Crystal & System & Theory & Isotropic ¹⁷O hyperfine coupling a [MHz] & Axial ¹⁷O hyperfine coupling b (A∥ = a + 2b) [MHz] & Quadrupole coupling eQVzz/h of ¹⁷O [MHz] & Net spin on the atom (in its Voronoi cell) [electrons] \\
\hline
m-HfO$_{2}$ & substitutional Mo impurity at the Hf site, charge -1, spin 3/2, about C1 symmetry, nucleus: O with 3 Hf at 2.08 to 2.13 Å, 2.69 Å from the atom with the most spin & PBEsol on HSE06 geometries & -11.7 & -1.85 & 1.42 & 0.057 \\